The (11-20) surface of WC-type TaC in P-6m2 (10.7 Å film) was studied in PBEsol (remark: doubtful: it includes the strain energy of another functional's geometry), where its surface energy σ equals 2.77 J/m2. As measured, TaC (phase not stated) has a mean surface energy of 1.29 J/m² (1373 K).